Simulation summary

crystal & space group & method & remark & average electron effective mass [m₀] \\
\hline
YNa$_{2}$AsO$_{4}$ & P2/m & r²SCAN+D3(BJ) & - & 0.48 \\
In2Br4ICl & Cm & r²SCAN+D3(BJ) & doubtful & 0.99 \\
BaB$_{2}$HfO$_{6}$ & R$\bar{3}$ & DFT-PBEsol & - & 1.11 \\
Ba3GeO5 & P-43m & DFT-PBEsol & - & 0.40 \\
HgPbSe$_{2}$ & R3m & r²SCAN+rVV10 & doubtful & 0.31 \\
Lu$_{2}$TeH$_{4}$ & R$\bar{3}$m & DFT (LDA) & doubtful: the gap is so narrow that the bands may be inverted & 0.58 \\
In$_{2}$Zn$_{2}$MgO$_{6}$ & R3m & optPBE-vdW & - & 0.22 \\
MgLi$_{2}$Br$_{3}$Cl & Amm2 & DFT (r2SCAN) & - & 0.36 \\
BNbO$_{4}$ & I$\bar{4}$ & SCAN & - & 2.63 \\
CsFr$_{3}$Br$_{4}$Cl$_{4}$ & Amm2 & DFT (r2SCAN) & - & 1.34 \\
GaBiO$_{3}$ & Pmc2$_{1}$ & DFT (LDA) & - & 0.44 \\
AlGa3S4 & C2 & EV93 & - & 0.37 \\
Bi$_{3}$Sr$_{6}$I$_{2}$Br & C2/m & WC & - & 0.15 \\
Na2AgF3 & Immm & DFT-PBEsol & - & 0.53 \\
Y2ScInN4 & P4/mmm & hybrid DFT (HSE06) & - & 0.11 \\
NaPS$_{2}$ & C2/c & AM05 & - & 0.45 \\
Au$_{2}$SrBa$_{4}$S$_{7}$O & Cm & DFT (r2SCAN) & - & 0.39 \\
ordered BaGa$_{2}$Te$_{0.5}$Se$_{3.5}$ & Pm & DFT (r2SCAN) & - & 0.37 \\
Mg$_{4}$O$_{3}$F$_{2}$ & C2/m & DFT (r2SCAN) & - & 0.43 \\
MgCa$_{3}$PSbI$_{2}$ & Pm & DFT-PBEsol & - & 0.41 \\
AlGaBaSe$_{4}$ & P4/nbm & DFT-PBEsol & - & 0.31 \\
Be4IrAl & F-43m & LDA (VWN) & - & 0.21 \\
ordered Hg$_{0.75}$Zn$_{0.25}$S$_{0.75}$Te$_{0.25}$ & R3m & r²SCAN+rVV10 & doubtful: the gap is so narrow that the bands may be inverted & 0.03 \\
Cd2La2CuAgP4 & Cm & r²SCAN+rVV10 & doubtful & 0.33 \\
PbCa$_{3}$O$_{5}$ & P$\bar{4}$3m & hybrid DFT (HSE06) & - & 0.41 \\
rhombohedral Na2CaPbBr6 & R3 & TASK & doubtful & 2.17 \\
CsRb4I2Cl3 & Immm & TASK & - & 0.56 \\
AgPbTeF & P4/nmm & MVS & - & 0.29 \\
HfCu$_{2}$Rb$_{2}$S$_{4}$ & C222 & DFT (r2SCAN) & - & 0.56 \\
GaCd$_{2}$AgS$_{4}$ & I$\bar{4}$2m & DFT-PBEsol & - & 0.12 \\
AlZnSiN$_{3}$ & P2$_{1}$ & DFT-PBEsol & - & 0.33 \\
PbScIO$_{6}$ & P312 & WC & - & 0.57 \\